NpNi4As2 [P42/mnm] by r2SCAN => average volume per atom 14 Å³ per atom
La2CeYTi2O10 [No. 6] by r2SCAN (remark: the magnetic order is undecided) => magnetic moment per atom 0.0 Bohr magnetons per atom
In2Mo3O12 [No. 15] by r2SCAN => average volume per atom 13 Å³ per atom
Fe2TcTl [No. 139] by r2SCAN (remark: the magnetic order is undecided) => magnetic moment per atom 0.0 Bohr magnetons per atom